First-principles data

Compound & Space group & System & Method & Result \\
\hline
TaNbCN & Pma2 & superlattice with 2/2 periodicity & PBE & crystal density 11.36 g/cm3; avg. NN distance r_NN 2.213 angstrom; lattice parameter along the a axis 5.466 angstrom; cell length b 5.269 angstrom; c-axis lattice parameter 6.086 angstrom; average bond length from N to its 6 closest atoms 2.231 angstrom \\
WVSeSTe2 & P3m1 & superlattice with 2/2 periodicity & PBE+D3(BJ) & crystal density 7.977 g/cm3; avg. NN distance r_NN 2.531 angstrom; lattice parameter along the a axis 3.359 angstrom; c-axis lattice parameter 25.61 angstrom; average bond length from S to its 3 closest atoms 2.388 angstrom; average bond length from Se to its 3 closest atoms 2.501 angstrom \\